compound & symmetry & theory & result \\
\hline
NaBaScBr$_6$ & #163 & r²SCAN+rVV10 & E$_{hull}$ 55 meV per atom; cohesive energy (E$_{coh}$) 3.89 eV/atom; density ρ 3.75 g cm⁻³ \\
K3Nd2YSe6 & C2/m & r²SCAN+rVV10 & m$_e$* 0.54 mₑ \\